First-principles data

SiH$_3$SiH$_2$ on IrSi(011) (axes b < a < c), Si termination, precovered with 8.9 Cl per nm², A = 1.57 nm² by rev-vdW-DF2 => minimum bond length from adsorbed-species silicon to surface iridium 2.39 Å, minimum bond length from adsorbed-species hydrogen to surface iridium 1.67 Å, max. Si-H bond length (adsorbate) 1.88 Å, Si-Si bond length of the adsorbed species 2.39 Å